Computed values

compound  case  functional  remark  energy of the segregated solute minus that of the solute on a substitutional site in bulk Ir [eV]
fcc Ir symmetric tilt Σ5 (210)/[001] GB with Cu solute  solute replacing Ir at 1.8 Å from the GB plane, coverage of 1 atom per 0.83 nm²  DFT (r2SCAN)  this method missed its lab check  0.00